Computed values

According to r2SCAN, orthorhombic ruthenium iridium oxide (Ru7IrO16) (space group Immm, orthorhombic) has a largest atomic moment of 0.70 μB, a magnetisation of 0.03 T, a size of the spin polarisation at Fermi level of 6 % and a lead of parallel spins over the best other order of -19 meV per magnetic atom. At the r2SCAN level, Zn3CoS4 (space group P-43m) shows a largest atomic moment of 2.37 μB, a magnetisation of 0.00 T and a lead of parallel spins over the best other order of -19 meV per magnetic atom. According to r2SCAN+U, orthorhombic radium chromium vanadium oxide (RaCr2VO6) (space group Cmcm, orthorhombic) has a largest atomic moment of 2.40 μB, a magnetisation of 0.00 T and a lead of parallel spins over the best other order of -20.1 meV per magnetic atom. According to r2SCAN+U+rVV10, monoclinic KFeSiO4 (space group P21, monoclinic) has a largest atomic moment of 3.84 μB, a magnetisation of 0.00 T and a lead of parallel spins over the best other order of -17 meV per magnetic atom.